Within rev-vdW-DF2, subsurface interstitial N under the Si-terminated C49-TiSi2(021) surface (axes a < c < b, the most weakly bound atom of an adsorbed layer of 9.8 N atoms/nm² (8 per cell), with the others left on the surface, most stable site up to 2.37 Å deep) (remark: this method missed its lab check on pure metals; the real surface would probably be partly covered by its own adatoms; the layer reconstructs the surface, and other reconstructions may be lower; a whole plane shifted sideways, so it may depend on the slab's size; reference state: metastable, as a structure with one of the layer's atoms under the surface lies lower) is found to have an energy relative to N on the surface of -0.19 eV.